Computed values

| Crystal | Symmetry | System | Theory | Remark | Result |
|---|---|---|---|---|---|
| HfPdSi | #157 | neutral point defect Pd<sub>Si</sub> (next to 3 Hf and 6 Pd), 27 atoms/cell | HISS | doubtful: the average over energy may be far from the value at the Fermi level itself, and can even change the other way | DOS near E<sub>F</sub> (about ±0.4 eV) 0.266 states/eV per atom |
| ordered Hf<sub>0.2</sub>Zr<sub>0.8</sub>Zn(110) surface | #123 | 7.0-Å-thick slab | optB88-vdW | - | DOS near E<sub>F</sub> (about ±0.2 eV) 1.016 states/eV per atom |
| Fe<sub>3</sub>Al<sub>2</sub>B<sub>2</sub> | #65 | - | DFT-r2SCAN | - | DOS near E<sub>F</sub> (about ±0.2 eV) 0.442 states/eV per atom; spin polarisation in the vicinity of the Fermi level 60.08 %; G<sub>H</sub> 95.99 GPa; Hill-averaged Young's modulus 242.7 GPa; largest local magnetic moment (spin contribution) 1.433 μB; ν<sub>VRH</sub> 0.264 |
| BaMgSiS<sub>4</sub> | #11 | neutral point defect V<sub>S</sub> (site 1 of 3), 28 atoms per supercell, pure elements as reference | rVV10 | doubtful: it includes the strain energy of another functional's geometry | formation energy E<sub>f</sub> 2.41 eV |
| Ba<sub>5</sub>Bi<sub>2</sub>O<sub>2</sub>(001) surface | #12 | 15.5-Å-thick slab | HSE12 | - | EA 1.72 eV |
| IrPd<sub>3</sub>(100) surface | #139 | 3.9-Å-thick slab | DFT-r2SCAN | - | work function Φ 5.09 eV |
| BaAgSi(11-20) surface | #194 | 6.6-Å-thick slab | DFT-r2SCAN | - | DOS near E<sub>F</sub> (about ±0.2 eV) 0.736 states/eV per atom |
| PdNi<sub>4</sub>Cu<sub>4</sub>(001) surface | #139 | 5.3-Å-thick slab | EAM (force field) | - | surface energy γ 1.65 J/m2 |
| Zr<sub>6</sub>CuSb<sub>2</sub> | #189 | point defect In<sub>Sb</sub>, x_In = 25% | r²SCAN+SOC | - | DOS near E<sub>F</sub> (about ±0.4 eV) 0.878 states/eV per atom |
| ordered InP<sub>0.5</sub>As<sub>0.25</sub>Sb<sub>0.25</sub> | #38 | - | DFT-HSE06 | - | theoretical widest DOS gap near the Fermi level E<sub>F</sub> 0.461 eV; theoretical HOMO-LUMO gap 0.461 eV |
| HfIn<sub>2</sub>(010) surface | #65 | 13.5-Å-thick slab | PET-OMat-S (machine-learned potential) | - | surface energy γ 1.05 J/m2 |
| PtSi | I4/mcm | (110) surface, 11.6 Å film | DFT-PBEsol | - | surface energy γ 0.99 J/m2 |
| ordered Ge<sub>1.5</sub>Si<sub>2.5</sub>C<sub>3</sub> | #1 | point defect N<sub>C</sub> (site 6 of 6), 1 in every 12 substituted | DFT-PBEsol | doubtful | substitutional energy -0.42 eV |
| ordered Mg<sub>0.25</sub>Hg<sub>0.75</sub>Te(11-20) surface | #160 | 11.5-Å-thick slab | HSEsol | - | theoretical minimum vertical band gap 1.297 eV |
| orthorhombic Re1 S4 Se4 W3 | Pmm2, orthorhombic | neutral Se on the W site (Se_{W}) (site 1 of 3), pure-element reservoirs, 24-atom supercell | DFT-r2SCAN | doubtful: it includes the strain energy of another functional's geometry | formation energy E<sub>f</sub> 5.51 eV |
| MgCo<sub>6</sub>GaC<sub>2</sub> | #225 | neutral point defect V<sub>C</sub>, 40 atoms/cell | PBEsol+DMFT | - | maximum long-time d-shell magnetic moment in the paramagnetic phase 0.542 μB; maximum instantaneous local moment of a d shell 1.523 μB |
| SrPdPt2O6 | Cmmm | Cu substituting for Pd, 1 in 4 | DFT-r2SCAN | - | total spin magnetic moment of the cell 0.995 μB; largest local magnetic moment (spin contribution) 0.571 μB |
| VTaC2 | P3 | neutral V vacancy (6-fold site), 36-atom cell | DFT-r2SCAN | - | DOS near E<sub>F</sub> (about ±0.4 eV) 0.357 states/eV per atom |
| CsK<sub>2</sub>ScP<sub>2</sub>O<sub>8</sub> | #164 | - | DD-r²SCANH | - | theoretical widest DOS gap near the Fermi level E<sub>F</sub> 8.382 eV; theoretical HOMO-LUMO gap 8.382 eV |
| Co<sub>2</sub>AlSi<sub>2</sub> | #164 | - | DFT-r2SCAN | - | atomic volume 12.0 Å³ per atom |
| MnPt<sub>2</sub>Sn<sub>4</sub>(10-11) surface | #166 | 11.1-Å-thick slab | DFT-PBEsol | - | DOS near E<sub>F</sub> (about ±0.2 eV) 0.474 states/eV per atom; largest local magnetic moment (spin contribution) 3.642 μB |
| PtPd<sub>3</sub>Te<sub>8</sub>(10-10) surface | #164 | 10.5-Å-thick slab | TM | - | theoretical energy band gap 0.00 eV |
| Ag<sub>2</sub>PbMnCl<sub>6</sub> | #148 | - | DFT-r2SCAN | - | elastic stiffness constant C<sub>44</sub> 10.30 GPa; largest local magnetic moment (spin contribution) 4.569 μB; ν<sub>VRH</sub> 0.370; longitudinal wave velocity of the polycrystalline aggregate 3.161 km/s; S-wave velocity of the polycrystalline material 1.436 km/s; Debye temperature Θ<sub>D</sub> from the average sound velocity 162.7 K |
| Al<sub>5</sub>B<sub>20</sub>C<sub>2</sub>N<sub>23</sub> | #1 | middle pair | DFT-HSE06 | - | theoretical widest DOS gap near the Fermi level E<sub>F</sub> 2.385 eV; theoretical HOMO-LUMO gap 1.357 eV |
| TiSiC<sub>2</sub>(100) surface | #115 | 14.3-Å-thick slab | HSE12s | - | theoretical energy band gap 1.14 eV |
| ordered In<sub>0.5</sub>Al<sub>0.5</sub>P<sub>0.875</sub>As<sub>0.125</sub> | #6 | - | DFT-PBEsol | - | length of lattice vector a 6.971 Å; unit cell dimension b 4.023 Å; unit-cell parameter c 13.37 Å |
| BaSr<sub>3</sub>Pd(110) surface | #36 | 22.2-Å-thick slab | DFT-PBEsol | - | surface energy γ 0.54 J/m2 |
| tetragonal Cl1 Lu1 O4 Sb2 | P4/mmm, tetragonal | P substitutional on O (P_{O}), 1 in every 16 substituted | DFT-PBEsol | - | total spin magnetic moment of the cell 1 μB; largest local magnetic moment (spin contribution) 0.395 μB |
| In<sub>5</sub>Al<sub>2</sub>NP<sub>6</sub> | #8 | - | DFT-PBEsol | - | compression modulus 78 GPa |
| Ag4In5 | - | (100) film, about 10 Å thick | rev-vdW-DF2 | doubtful | DOS near E<sub>F</sub> (about ±0.2 eV) 0.391 states/eV per atom |
| Sc<sub>4</sub>Au<sub>3</sub>Ge(10-10) surface | #166 | 4.1-Å-thick slab | DFT-r2SCAN | - | surface energy γ 1.29 J/m2 |
| Ba<sub>3</sub>SiI<sub>2</sub>(010) surface | #70 | 10.4-Å-thick slab | SOGGA | - | ionisation energy 2.61 eV |